CsRb₄CuO₂Se (space group P4/mmm)
functional: r2SCAN+rVV10
electron mass (in the ab plane): 1.4 m_e
electron mass (along c): 0.53 m_e

Sr₆ZnRu₂O₁₂ (space group C2/m)
functional: DFT-r2SCAN
electron mass (along b): 6.1 m_e
electron mass (at 7° from c): 18 m_e

K₃Ni₂Cl₇ (space group I4/mmm)
functional: r2SCAN+U
electron mass (in the ab plane): 1.4 m_e

magnesium scandium sulfide (MgSc₂S₄) (space group Pnma)
functional: DFT-r2SCAN
electron mass (along b): 0.46 m_e
electron mass (along a): 1.7 m_e
electron mass (along c): 4.4 m_e

K2NaMnBr5 (space group Cmc21)
functional: r2SCAN+U+rVV10
electron mass (along a): 1.8 m_e
electron mass (along c): 1.9 m_e
electron mass (along b): 5.3 m_e

Zn3Mo2O9 (space group P21/m)
functional: DFT-r2SCAN
electron mass (along b): 4.5 m_e
electron mass (at 18° from c): 6.9 m_e
electron mass (at 18° from the normal to the bc plane): 9.1 m_e

C5H8FNO2 (space group P212121)
functional: r2SCAN+rVV10
electron mass (along c): 1.7 m_e
electron mass (along a): 2.2 m_e
electron mass (along b): 2.4 m_e

TmOCl (space group R3̄m)
functional: r2SCAN+rVV10
electron mass (in the ab plane): 0.87 m_e

KAsBr₄ (space group C2/c)
functional: r2SCAN+rVV10
electron mass (at 3° from c): 1.2 m_e
electron mass (along b): 1.4 m_e
electron mass (at 3° from the normal to the bc plane): 2.2 m_e

Rb2KRhF6 (space group I4/m)
functional: DFT-r2SCAN
electron mass (in the ab plane): 6.4 m_e
electron mass (along c): 2.6 m_e

C₁₇H₁₅IO₂S (space group P1̄)
functional: r2SCAN+rVV10
electron mass (at 11° from the normal to the ac plane): 4.3 m_e
electron mass (at 8° from a): 7.7 m_e
electron mass (at 5° from the normal to the ab plane): 22 m_e

C₁₂H₁₁BrO₂ (space group P2₁)
functional: r2SCAN+rVV10
electron mass (along a): 2.1 m_e
electron mass (along b): 2.3 m_e
electron mass (along c): 3.1 m_e

MgSn₂O₃ (space group Pnma)
functional: DFT-r2SCAN
electron mass (along c): 0.25 m_e
electron mass (along b): 0.49 m_e
electron mass (along a): 0.65 m_e

PtGeSe3 (space group C2/m)
functional: r2SCAN+rVV10
electron mass (along b): 0.30 m_e
electron mass (at 5° from the normal to the ab plane): 0.31 m_e
electron mass (at 5° from a): 0.71 m_e

Cs₃ClF₆ (space group Immm)
functional: DFT-r2SCAN
electron mass (along b): 2.7 m_e
electron mass (along c): 15 m_e

CsLi₂(OH)₃ (space group P2₁/m)
functional: DFT-r2SCAN
electron mass (at 6° from [101]): 0.48 m_e
electron mass (along b): 0.53 m_e
electron mass (at 6° from [10−1]): 0.56 m_e